Fe2Mn5O4S4 (I-4m2) by DFT-r2SCAN -> net magnetization 0.33 μB/atom
Ni3PdTe4 (P-3m1) by DFT-r2SCAN -> net magnetization 0.00 μB/atom
GdH2LiN2 (R-3m) by r²SCAN+rVV10 -> net magnetization 0.00 μB/atom
InPSZn (I212121) by DFT-r2SCAN -> net magnetization 0.00 μB/atom
N3WZr (Cmcm) by DFT-r2SCAN -> net magnetization 0.00 μB/atom
LaCoH6 (R-3m) by DFT-r2SCAN -> net magnetization 0.00 μB/atom
HgNbO6Ta (Pc) by DFT-HSE06 -> net magnetization 0.00 μB/atom
Al4O11V2 (P321) by r²SCAN+rVV10 -> net magnetization 0.00 μB/atom
FeNa4O8Tl3 (C2/m) by r²SCAN+U -> net magnetization 0.00 μB/atom
Co4S4Tl (I4/m) by DFT-r2SCAN -> net magnetization 0.00 μB/atom
tetragonal strontium titanate by DFT-r2SCAN -> net magnetization 0.00 μB/atom
AgPo4Rb2Ta (Fddd) by r²SCAN+rVV10 -> net magnetization 0.00 μB/atom